Ti-Au-Rh compound Ti<sub>3</sub>AuRh<sub>2</sub> [No. 123] / PBEsol+SOC / density of states within about 0.2 eV of the Fermi level: 1.185 states/eV per atom / largest spin moment on one atom: 0.331 μB / largest orbital moment on one atom, in size: 0.002 μB
zinc-blende magnesium selenide [No. 216], -1.6% biaxial strain in the (001) plane / vdW-DF-C09 / volume: 26.4 Å³/atom
zinc yttrium nitride ZnY<sub>3</sub>N [No. 221] / TM / density of states within about 0.2 eV of the Fermi level: 0.886 states/eV per atom
hafnium indium carbide MAX phase [No. 194] / HSE06 / formation energy: -0.83 eV/atom
Ti-Mo-Ir compound Ti<sub>3</sub>MoIr<sub>2</sub> [No. 65] / LDA / volume: 14.4 Å³/atom
ordered Sn<sub>0.4</sub>Ge<sub>0.6</sub> [No. 160] / BEEF-vdW / volume: 29.5 Å³/atom
rubidium silver titanium selenide Rb<sub>2</sub>Ag<sub>2</sub>TiSe<sub>4</sub> [No. 21] / r2SCAN+D3(BJ) / volume: 28.3 Å³/atom
iron platinum nickel nitride FePtNi<sub>2</sub>N [No. 123] / LDA (remark: not the ground state) / volume: 10.4 Å³/atom
titanium platinum phosphide TiPt<sub>5</sub>P [No. 123] / LDA / density of states within about 0.2 eV of the Fermi level: 0.607 states/eV per atom
Sr-Ir-Zn compound Sr<sub>2</sub>IrZn [No. 8] / PBEsol / lattice constant a: 7.487 Å / lattice constant b: 4.318 Å / lattice constant c: 8.214 Å / density: 5.693 g/cm³ / mean distance to the nearest neighbour: 2.825 Å / mean distance from Zn to its 3 nearest neighbours: 2.494 Å
thionyl chloride [No. 11], at 1 GPa / LDA / calculated smallest direct gap: 3.358 eV
Al<sub>2</sub>As<sub>2</sub>GaSb [No. 1] / PBEsol (remark: doubtful) / mean electronic relative permittivity: 11.84 / long-wavelength refractive index (mean over directions): 3.441